DFT results

1. indium phosphide, Sn substituting for In next to a missing In atom, charge -2, atom: Sn with 4 P at 2.49 to 2.55 Å, part of the defect: PBEsol ΔSCF on r²SCAN geometries (remark: such values missed their lab check, which had only other elements; one k-point can split like atoms by about 0.3 eV) Sn 3d core-level binding energy shift relative to substitutional Sn on the In site in charge state +1 -0.83 eV